Calculated properties

Compound; Symmetry; Case; Theory; Result
rock-salt magnesium oxide; -; substitutional B on the Mg site neighboring substitutional Na on the Mg site, charge 0, atom: Na with 6 O at 2.15 to 2.24 Å and 1 B at 2.44 Å, part of the defect; r2SCAN meta-GGA; QTAIM atomic charge of Na in the ground state 0.82 e
ditantalum nitride; P3̄1m, no. 162; Na diffusing interstitially; r2SCAN meta-GGA; "Bader charge of Na in the lowest-energy configuration 0.65 e; μ(Na) in the lowest-energy state 0 μ_B; defect relaxation volume in the ground state 12.6 Å³; minimum Na-Ta distance in the ground state 2.31 Å; minimum Na-N distance in the ground state 2.38 Å"
ditungsten carbide; P3̄1m, no. 162; substitutional Na on the W site; r2SCAN meta-GGA; "Bader charge on Na 0.77 e; magnetic moment on the Na atom 0 μ_B; Ω_rel 2.5 Å³; d_min(Na-C) 2.17 Å"
single Na adatom on suspended single-layer 1H-MoS₂ containing one S vacancy in its upper face, at 6% biaxial tension; -; adsorption from the upper side, relaxed; r²SCAN+rVV10; "Bader charge of Na 0.89 e; atomic moment of sodium by Hirshfeld analysis 0.02 μ_B; spin moment of the whole cell (N↑ − N↓) 1 μ_B; d_min(Na–S) 3.06 Å; d_min(Na–Mo) 3.30 Å"
TaN; P-62m; Na migration by the interstitial mechanism; r2SCAN meta-GGA; "Bader charge of Na in the lowest-energy configuration 0.72 e; μ(Na) in the lowest-energy state 0 μ_B; defect relaxation volume in the ground state 12.5 Å³; minimum Na-N distance in the ground state 2.24 Å; minimum Na-Ta distance in the ground state 2.27 Å"
SiC; P63mc; interstitial Na at the quadruple Shockley stacking fault (4,4) on (0001), 4H polytype, Zhdanov numbers counted towards the Si face, charge +1; r²SCAN (VASP); "Bader atomic charge of Na, minimum-energy site close to the fault's middle 0.7 e; shortest Na-C bond length on the energetically lowest site close to the fault's centre 2.087 Å"